Cl-decorated V_O near the interface between Al2O3 and Al0.25Ga0.75N(0001), a-Al2O3/Al0.25Ga0.75N(0001) Ga-face, interface 1, 0.8 Å into the a-Al2O3 by HISS (remark: one site in one model; a nearby site is lower; a lower state of another sort isn't counted; a lower structure may be missing; not checked against measurements) -> passivation reaction energy relative to Cl2 molecules, with the Fermi level at Al0.25Ga0.75N midgap (negative if exothermic) -1.19 eV, passivation energy ΔE_pass with HCl as precursor and 1/2 H2 as by-product (negative = exothermic), E_F at midgap of Al0.25Ga0.75N -0.17 eV
Si DB (back bonds: 2 Si, 1 O) + Cl near the SiO2/Si(001) interface, 1.3 Å from interface 1 on the Si side by HSE06 hybrid DFT (remark: one site in one model; the site was built around H, so may be tight; a lower structure may be missing; not checked against measurements) -> passivation energy E_pass vs. molecular Cl2 (E_F = E_v + E_g/2 of Si, exothermic if negative) -2.96 eV, ΔE_rxn for passivation (HCl in, 1/2 H2 out, E_F at Si midgap, neg. = exothermic) -1.98 eV
an N vacancy with added Cl near the interface of Si3N4 on the polar faces of Al0.25Ga0.75N, 1.2 Å into the amorphous Si3N4 from interface 1, the metal face, (0001), of Al0.25Ga0.75N against Si3N4 by HSE06 hybrid DFT (remark: one site in one model; not checked against measurements) -> passivation reaction energy relative to Cl2 molecules, with the Fermi level at Al0.25Ga0.75N midgap (negative if exothermic) -1.53 eV, passivation energy ΔE_pass with HCl as precursor and 1/2 H2 as by-product (negative = exothermic), E_F at midgap of Al0.25Ga0.75N -0.55 eV
Ga dangling bond (backed by two As and one O) with added Cl near the interface of Al2O3 on Ga-terminated GaAs(001), d = 0.7 Å into GaAs, measured from interface 1 (Al2O3 on the upper, cation-terminated (001) face of GaAs) by HSE06 hybrid DFT (remark: one site in one model; the site was built around H, so may be tight; a lower structure may be missing; the passivant also bonds to other atoms; not checked against measurements) -> passivation reaction energy relative to Cl2 molecules, with the Fermi level at GaAs midgap (negative if exothermic) -1.67 eV, passivation energy ΔE_pass with HCl as precursor and 1/2 H2 as by-product (negative = exothermic), E_F at midgap of GaAs -0.69 eV
SiO2/Si0.75Ge0.25(001) strained to Si, Si dangling bond (backed by two Si and one Ge, a model of the Pb1 centre) with added Cl near the interface, z = 1.0 Å into Si0.75Ge0.25, with z = 0 at interface 1 by HISS (remark: one site in one model; the site was built around H, so may be tight; a lower structure may be missing; its depth differs with its charge; not checked against measurements) -> passivation reaction energy relative to Cl2 molecules, with the Fermi level at Si0.75Ge0.25 midgap (negative if exothermic) -1.89 eV, passivation energy ΔE_pass with HCl as precursor and 1/2 H2 as by-product (negative = exothermic), E_F at midgap of Si0.75Ge0.25 -0.87 eV
vacancy on an O site with Cl incorporated, near the interface of Al2O3 on In0.5Ga0.5As(001) with As termination, in amorphous Al2O3, 1.0 Å from interface 1, where the upper (001) face of In0.5Ga0.5As, terminated by As, meets Al2O3 by r2SCAN meta-GGA (remark: one site in one model; includes a wider rearrangement of the stack; not checked against measurements) -> passivation reaction energy relative to Cl2 molecules, with the Fermi level at In0.5Ga0.5As midgap (negative if exothermic) -1.10 eV, passivation energy ΔE_pass with HCl as precursor and 1/2 H2 as by-product (negative = exothermic), E_F at midgap of In0.5Ga0.5As -0.13 eV